First-principles data

Compound & Space group & Functional & Result \\
\hline
Zr6MnP2 & P-62m & r2SCAN meta-GGA & manganese electric field gradient (Vzz) 2.49 ×10²¹ V/m²; Mn quadrupolar asymmetry parameter ηQ 0.02; magnitude of e²qQ/h at the Mn site 19.9 MHz; highest-frequency Mn NQR line 5.96 MHz; phosphorus electric field gradient (Vzz) 0.30 ×10²¹ V/m²; P quadrupolar asymmetry parameter ηQ 0.07 \\
Ba3PaF10 & Cmcm & r2SCAN meta-GGA & on-site magnetic moment m_Pa 0.79 Bohr magnetons \\